First-principles data

Task: estimate the r2SCAN molecular dynamics result for the recoil ejection of O from the surface of (0001)-oriented ruthenium with 15.9 × 10¹⁴ oxygen atoms/cm² added to its bare surface (kick along the outward normal to the O atom, which has 3 O-Ru bonds to the surface and is outermost, 0.76 nm² cell at 0 K) (remark: this method missed its lab check on differences between elements' cohesive energies; from the kinematics of one elastic head-on hit from behind, so not a sputtering threshold).
Answer: kinematic minimum of the He ion energy for producing the threshold recoil 7.44 eV, kinematic minimum of the Ne ion energy for producing the threshold recoil 4.83 eV, kinematic minimum of the Ar ion energy for producing the threshold recoil 5.83 eV, kinematic minimum of the Kr ion energy for producing the threshold recoil 8.85 eV, kinematic minimum of the Xe ion energy for producing the threshold recoil 12.3 eV and minimum incident electron energy to transfer the threshold recoil energy 33.6 keV

Q: What does r2SCAN molecular dynamics give for the recoil ejection of Cl from the surface of H-terminated Si<sub>0.5</sub>Ge<sub>0.5</sub>(100)-(2×1) (one H per dimer atom) after addition of 3.3 HCl per nm² (kick along the outward normal to the Cl atom, which has 1 Cl-Si bond to the surface and is outermost, 1.22 nm² cell at 0 K) (remark: not checked against measurements; from the kinematics of one elastic head-on hit from behind, so not a sputtering threshold)?
A: The kinematic minimum of the He ion energy for producing the threshold recoil is 11.5 eV, the kinematic minimum of the Ne ion energy for producing the threshold recoil is 4.53 eV, the kinematic minimum of the Ar ion energy for producing the threshold recoil is 4.20 eV, the kinematic minimum of the Kr ion energy for producing the threshold recoil is 5.01 eV, the kinematic minimum of the Xe ion energy for producing the threshold recoil is 6.26 eV and the minimum incident electron energy to transfer the threshold recoil energy is 63.7 keV.

Task: estimate the r2SCAN molecular dynamics result for the recoil ejection of O from the surface of clean (110) face of rutile SnO<sub>2</sub> (kick 25° from the outward normal at a random open azimuth to the O atom, which has 2 O-Sn bonds to the surface and is outermost, 1.29 nm² cell at 0 K) (remark: not checked against measurements; not converged with the k-mesh; from the kinematics of one elastic head-on hit from behind, so not a sputtering threshold).
Answer: kinematic minimum of the He ion energy for producing the threshold recoil 9.98 eV, kinematic minimum of the Ne ion energy for producing the threshold recoil 6.48 eV, kinematic minimum of the Ar ion energy for producing the threshold recoil 7.83 eV, kinematic minimum of the Kr ion energy for producing the threshold recoil 11.9 eV, kinematic minimum of the Xe ion energy for producing the threshold recoil 16.5 eV and minimum incident electron energy to transfer the threshold recoil energy 44.7 keV

Q: What does r2SCAN molecular dynamics give for the recoil ejection of H from the surface of Si(111), with one H on each top Si atom, then modified (added H: 3.5 per nm²) (kick along the outward normal to the H atom, which has 1 H-Si bond to the surface and is outermost, 1.15 nm² cell at 0 K) (remark: this method missed its lab check on differences between elements' cohesive energies; from the kinematics of one elastic head-on hit from behind, so not a sputtering threshold)?
A: The kinematic minimum of the He ion energy for producing the threshold recoil is 6.23 eV, the kinematic minimum of the Ne ion energy for producing the threshold recoil is 22.1 eV, the kinematic minimum of the Ar ion energy for producing the threshold recoil is 41.7 eV, the kinematic minimum of the Kr ion energy for producing the threshold recoil is 85.3 eV, the kinematic minimum of the Xe ion energy for producing the threshold recoil is 132 eV and the minimum incident electron energy to transfer the threshold recoil energy is 1.84 keV.

Q: What does r2SCAN molecular dynamics give for the recoil ejection of Ga from the surface of bare GaAs(110) (kick along the outward normal to the Ga atom, which has 3 Ga-As bonds to the surface and lies 0.66 Å below the highest atom, 1.35 nm² cell at 0 K) (remark: not checked against measurements; from the kinematics of one elastic head-on hit from behind, so not a sputtering threshold)?
A: The kinematic minimum of the He ion energy for producing the threshold recoil is 30.5 eV, the kinematic minimum of the Ne ion energy for producing the threshold recoil is 9.00 eV, the kinematic minimum of the Ar ion energy for producing the threshold recoil is 6.77 eV, the kinematic minimum of the Kr ion energy for producing the threshold recoil is 6.32 eV, the kinematic minimum of the Xe ion energy for producing the threshold recoil is 6.92 eV and the minimum incident electron energy to transfer the threshold recoil energy is 171 keV.

Q: What does r2SCAN molecular dynamics give for the recoil ejection of O from the surface of fluorinated anatase TiO2(001), with 4.7 terminal F per nm² (kick along the outward normal to the O atom, which has 3 O-Ti bonds to the surface and lies 1.90 Å below the highest atom, 1.28 nm² cell at 0 K) (remark: not checked against measurements; from the kinematics of one elastic head-on hit from behind, so not a sputtering threshold)?
A: The kinematic minimum of the He ion energy for producing the threshold recoil is 20.7 eV, the kinematic minimum of the Ne ion energy for producing the threshold recoil is 13.4 eV, the kinematic minimum of the Ar ion energy for producing the threshold recoil is 16.2 eV, the kinematic minimum of the Kr ion energy for producing the threshold recoil is 24.6 eV, the kinematic minimum of the Xe ion energy for producing the threshold recoil is 34.2 eV and the minimum incident electron energy to transfer the threshold recoil energy is 88.9 keV.

Q: What does r2SCAN molecular dynamics give for the recoil ejection of F from the surface of initially bare TiN(100), then modified (N replaced by 3 F: 8.4 per nm²) (kick along the outward normal to the F atom, which has 1 F-Ti bond to the surface and is outermost, 0.71 nm² cell at 0 K) (remark: not checked against measurements; the fragment may still share charge with the slab where its flight was stopped; from the kinematics of one elastic head-on hit from behind, so not a sputtering threshold)?
A: The kinematic minimum of the He ion energy for producing the threshold recoil is 12.8 eV, the kinematic minimum of the Ne ion energy for producing the threshold recoil is 7.39 eV, the kinematic minimum of the Ar ion energy for producing the threshold recoil is 8.45 eV, the kinematic minimum of the Kr ion energy for producing the threshold recoil is 12.3 eV, the kinematic minimum of the Xe ion energy for producing the threshold recoil is 16.7 eV and the minimum incident electron energy to transfer the threshold recoil energy is 60.4 keV.

Task: estimate the r2SCAN molecular dynamics result for the recoil ejection of O from the surface of uncovered (-111) face of HfO<sub>2</sub> in the monoclinic phase (kick along the outward normal to the O atom, which has 4 O-Hf bonds to the surface and lies 1.94 Å below the highest atom, 1.31 nm² cell at 0 K) (remark: not checked against measurements; from the kinematics of one elastic head-on hit from behind, so not a sputtering threshold).
Answer: kinematic minimum of the He ion energy for producing the threshold recoil 20.6 eV, kinematic minimum of the Ne ion energy for producing the threshold recoil 13.3 eV, kinematic minimum of the Ar ion energy for producing the threshold recoil 16.1 eV, kinematic minimum of the Kr ion energy for producing the threshold recoil 24.5 eV, kinematic minimum of the Xe ion energy for producing the threshold recoil 34.0 eV and minimum incident electron energy to transfer the threshold recoil energy 88.4 keV

Task: estimate the r2SCAN molecular dynamics result for the recoil ejection of Cl from the surface of clean Ge(100)-p(2×2) buckled-dimer surface after addition of 4.7 Cl atoms per nm² (kick along the outward normal to the Cl atom, which has 1 Cl-Ge bond to the surface and is outermost, 1.28 nm² cell at 0 K) (remark: this method missed its lab check on differences between elements' cohesive energies; from the kinematics of one elastic head-on hit from behind, so not a sputtering threshold).
Answer: kinematic minimum of the He ion energy for producing the threshold recoil 10.9 eV, kinematic minimum of the Ne ion energy for producing the threshold recoil 4.30 eV, kinematic minimum of the Ar ion energy for producing the threshold recoil 3.99 eV, kinematic minimum of the Kr ion energy for producing the threshold recoil 4.76 eV, kinematic minimum of the Xe ion energy for producing the threshold recoil 5.94 eV and minimum incident electron energy to transfer the threshold recoil energy 60.6 keV

Q: What does r2SCAN molecular dynamics give for the recoil ejection of F from the surface of fluorinated bixbyite In2O3(111), with 10.1 F per nm² (kick along the outward normal to the F atom, which has 2 F-In bonds to the surface and lies 0.39 Å below the highest atom, 1.78 nm² cell at 0 K) (remark: not checked against measurements; from the kinematics of one elastic head-on hit from behind, so not a sputtering threshold)?
A: The kinematic minimum of the He ion energy for producing the threshold recoil is 9.15 eV, the kinematic minimum of the Ne ion energy for producing the threshold recoil is 5.26 eV, the kinematic minimum of the Ar ion energy for producing the threshold recoil is 6.02 eV, the kinematic minimum of the Kr ion energy for producing the threshold recoil is 8.73 eV, the kinematic minimum of the Xe ion energy for producing the threshold recoil is 11.9 eV and the minimum incident electron energy to transfer the threshold recoil energy is 43.7 keV.